HISS predicts that Ir<sub>2</sub>VTaO<sub>8</sub> (Immm) (+0.5% biaxial strain in the (001) plane) has a net magnetic moment μ of 0.0 Bohr magnetons per atom.
r²SCANh predicts that NiC<sub>2</sub>N<sub>2</sub>SeS (Cm) has a net magnetic moment μ of 0.3 Bohr magnetons per atom.
r²SCAN predicts that MnPd2PtO6 (Cmmm) has a net magnetic moment μ of 0.5 Bohr magnetons per atom.
r²SCAN gives Ga<sub>3</sub>Co<sub>6</sub>NbTi<sub>2</sub> (Immm) a net magnetic moment μ of 0.3 Bohr magnetons per atom.
HSE06 predicts that FeF<sub>4</sub> (Cmmm) (-0.75% uniaxial strain along [100]) (remark: not the ground state) has a net magnetic moment μ of 0.0 Bohr magnetons per atom.
r²SCAN predicts that Mn<sub>2</sub>SrBa<sub>2</sub>O<sub>8</sub> (R-3m) (-0.75% biaxial strain in the (0001) plane) has a net magnetic moment μ of 0.3 Bohr magnetons per atom.
r²SCAN predicts that NiMn<sub>3</sub>Co<sub>4</sub>B<sub>4</sub> (Amm2) (remark: doubtful) has a net magnetic moment μ of 0.9 Bohr magnetons per atom.
PBEsol predicts that NiGe (P6<sub>3</sub>/mmc) (on the lattice of NiSn) has a net magnetic moment μ of 0.0 Bohr magnetons per atom.
r²SCAN+rVV10 gives Cu<sub>3</sub>ZnO<sub>4</sub> (Pmm2) a net magnetic moment μ of 0.3 Bohr magnetons per atom.
r²SCAN+rVV10 gives TiSTe (P-6m2) (on the lattice of MoSTe) (remark: doubtful) a net magnetic moment μ of 0.2 Bohr magnetons per atom.
LDA predicts that CoV2S6 (C2/m) has a net magnetic moment μ of 0.1 Bohr magnetons per atom.
r²SCAN+rVV10 gives InAg<sub>2</sub>PdCo (P3m1) (+0.8% biaxial strain in the (0001) plane) a net magnetic moment μ of 0.4 Bohr magnetons per atom.
LDA gives TaVMoS6 (P3m1) a net magnetic moment μ of 0.1 Bohr magnetons per atom.
TM predicts that In<sub>2</sub>TiY<sub>2</sub> (Immm) (on the lattice of Y2ScIn2) has a net magnetic moment μ of 0.4 Bohr magnetons per atom.
LDA predicts that AuCoSr<sub>4</sub> (P4/mmm) has a net magnetic moment μ of 0.0 Bohr magnetons per atom.
vdW-DF-cx gives Au<sub>2</sub>Ni<sub>4</sub>MnMgN<sub>2</sub> (I4/mmm) (-3% biaxial strain in the (100) plane, other dimensions held) (remark: not the ground state) a net magnetic moment μ of 0.3 Bohr magnetons per atom.
TPSS gives MnPt7 (Fm-3m) (remark: not the ground state) a net magnetic moment μ of 0.7 Bohr magnetons per atom.
r²SCAN gives CoAuNa<sub>2</sub>O<sub>4</sub> (Cm) (+1.5% biaxial strain in the (100) plane) a net magnetic moment μ of 0.0 Bohr magnetons per atom.
HISS predicts that Ni<sub>2</sub>CoCr (P4/mmm) (on the lattice of CrCoPt2) (remark: doubtful: it relaxed to a cell whose proportions differ from the given one's by over 8%) has a net magnetic moment μ of 2.2 Bohr magnetons per atom.
In the lab, Pt3Fe (disordered, Fm-3m) shows a saturation moment per atom of 1 μB (disordered by plastic deformation, 24.9 at.% Fe). HSE06 predicts that isoferroplatinum (Pt<sub>3</sub>Fe) (remark: not the ground state) has a net magnetic moment μ of 1.3 Bohr magnetons per atom.
optPBE-vdW gives Ba3Cr2S6 (I4/mmm) a net magnetic moment μ of 0.5 Bohr magnetons per atom.
PBEsol predicts that CrRbSe<sub>2</sub> (R3m) has a net magnetic moment μ of 0.8 Bohr magnetons per atom.
HSE06 gives ZnCoPb<sub>2</sub>O<sub>2</sub>Se<sub>2</sub> (P3m1) (remark: not the ground state) a net magnetic moment μ of 0.4 Bohr magnetons per atom.
r²SCAN predicts that Fe2Pd4CuPt (Cmmm) (at 8 GPa) has a net magnetic moment μ of 1.0 Bohr magnetons per atom.